Calculated properties

crystal	symmetry	method	energy relative to the P43212 structure [meV/atom]
Si	P4_2/mnm	PET-MAD-S 1.6 (machine-learned potential)	-86.31